| Compound | Symmetry | Case | Method | Remark | Result |
|---|---|---|---|---|---|
| HfV2InC | P4/mmm | - | hybrid DFT (HSE06) | - | calculated band gap 0.00 eV |
| PdNiAuIn | Pmmm | - | hybrid DFT (HSE06) | without LO-TO splitting | ω_max(Γ) 196 cm-1 |
| RbK4AuP2 | R-3m | - | PET-MAD-S 1.6+D3(BJ) (machine-learned potential) | - | min. optical phonon freq. at Γ (imag. as negative) 48.00 cm-1 |
| KS8 | I4/mmm | - | DFT (LDA) | - | V/N 26.0 A^3/atom |
| silicon mononitride (SiN) | Pnnm | - | HISS | - | calculated band gap 3.22 eV |
| Sr3La4O9 | R3 | - | PBEsol+D3 | - | V/N 18.0 A^3/atom |
| Ti4HfRu | P4/mmm | - | DFT (r2SCAN) | - | electrical resistivity at 300 K 43.4 micro-ohm cm |
| LiHfPdAl | F-43m | - | vdW-DF-cx | without LO-TO splitting | ω_max(Γ) 427 cm-1 |
| orthorhombic tungsten trioxide | Pbcn | - | hybrid DFT (HSE06) | doubtful: the cell may not be fully relaxed | a 7.582 Å; lattice constant b 7.726 Å; unit cell dimension c 7.522 Å |
| potassium bismuth sulfide (KBiS2) | P-3m1 | - | SCAN | - | heat of formation -0.88 eV atom⁻¹ |
| RbInGeBr6 | P312 | - | MS0 | - | V/N 37.3 A^3/atom |
| RbK2NaBr4 | P2/m | +1.5% isotropic strain within the (001) plane | DFT (r2SCAN) | - | min. optical phonon freq. at Γ (imag. as negative) 38.54 cm-1; mean high-frequency relative permittivity 2.480; long-wavelength index of refraction (isotropic average) 1.575 |
| Sr3Mg3N2Sb2 | Fmmm | - | DFT (LDA) | - | heat of formation -0.91 eV atom⁻¹ |
| V3Mo5 | P4/mmm | - | DFT (r2SCAN) | without LO-TO splitting | ω_max(Γ) 310 cm-1 |
| K3NaMoWO8 | P3m1 | +1% uniaxial strain along [11-20] | MACE-MPA-0 (machine-learned potential) | doubtful: the cells may differ in a second way, such as a distortion that only some of them made, so their differences needn't come from the stated change; without LO-TO splitting | ω_max(Γ) 878 cm-1 |
| TaIr2B4 | Immm | with the lattice vectors of TaCo2B4 | hybrid DFT (HSE06) | - | min. optical phonon freq. at Γ (imag. as negative) 134.6 cm-1 |
| barium hexafluorozirconate (BaZrF6) | Fm-3m | - | DFT-PBEsol | - | min. optical phonon freq. at Γ (imag. as negative) 26.08 cm-1; mean high-frequency relative permittivity 1.915; long-wavelength index of refraction (isotropic average) 1.384; optical birefringence (extraordinary minus ordinary) 0.000 |
| Na2PbBr4 | Cmmm | - | rev-vdW-DF2 | doubtful | directional harmonic mean hole mass ⟨1/mh*⟩⁻¹ 1.304 m_0 |
| Ag2Al | P-62m | - | r2SCAN-L | - | density of states within about 0.2 eV of the Fermi energy 0.281 states/eV per atom |
| Sr2SeH2 | I4/mmm | - | DFT-PBEsol | - | min. optical phonon freq. at Γ (imag. as negative) 99.45 cm-1; mean high-frequency relative permittivity 5.237; long-wavelength index of refraction (isotropic average) 2.288; optical birefringence (extraordinary minus ordinary) 0.019 |
| RbSrBi | P4/nmm | - | DD-RSH-CAM | - | calculated band gap 1.35 eV |
| V2In | I4/mmm | - | HISS | without LO-TO splitting | ω_max(Γ) 331 cm-1 |
| Zn2SnSiO6 | R3 | - | DFT (r2SCAN) | - | min. optical phonon freq. at Γ (imag. as negative) 111.3 cm-1; mean high-frequency relative permittivity 4.037; long-wavelength index of refraction (isotropic average) 2.009; optical birefringence (extraordinary minus ordinary) -0.033 |
| CoPdGe4 | R-3m | -3% biaxial strain parallel to (0001), zero out-of-plane strain | DFT (r2SCAN) | - | density of states within about 0.2 eV of the Fermi energy 0.292 states/eV per atom; strain energy Es 25.17 meV per atom; average in-plane normal stress (+ tensile, − compressive) -8.662 GPa |
| In3Al2As3P2 | R3m | - | PET-OMat-S+D3(BJ) (machine-learned potential) | - | min. optical phonon freq. at Γ (imag. as negative) 32.19 cm-1; average lattice thermal conductivity at room temperature 11.62 W/m·K; κ_lat ⊥ c at room temperature 13.99 W/m·K; lattice thermal conductivity κL along c at room temperature 6.867 W/m·K; directionally averaged lattice thermal conductivity at room temperature without isotope scattering 11.63 W/m·K |
| ScPtCd | I4mm | - | DFT-PBEsol | - | heat of formation -0.80 eV atom⁻¹ |
| TaNb2TiN4 | P3m1 | on the lattice of TaNb2VN4 | DFT-PBEsol | - | basal-plane ρe-ph at room temperature 22.68 micro-ohm cm; phonon-limited resistivity along the c axis at room temperature 113.1 micro-ohm cm; λep 0.237; mean free path of electrons at room temperature 8.997 nm |
| gallium niobate (GaNbO4) | I-4 | - | DFT-PBEsol | - | crystallographic density Dx 2.512 g/cm^3; average distance from each atom to its closest neighbor 1.823 Å; a 5.960 Å; unit cell dimension c 8.434 Å; Nb-site bond length averaged over the 4 nearest neighbours 1.832 Å |
| BeCu2Cl4 | I-42m | at p = 16 GPa | BEEF-vdW | - | V/N 15.8 A^3/atom |
| KNbS3 | R-3 | - | MACE-MPA-0 (machine-learned potential) | - | Voigt–Reuss–Hill shear modulus 9.47 GPa; Young's modulus E in the Hill approximation 25.05 GPa; single-crystal elastic constant C11 58.05 GPa; single-crystal elastic constant C12 27.77 GPa; single-crystal elastic constant C13 6.21 GPa; single-crystal elastic constant C33 33.16 GPa |
| half-Heusler NbIrGe | F-43m | - | DFT-PBEsol | without LO-TO splitting | ω_max(Γ) 223 cm-1 |
| CaBa4Se3S2 | Cm | - | DFT-PBEsol | without LO-TO splitting | ω_max(Γ) 216 cm-1 |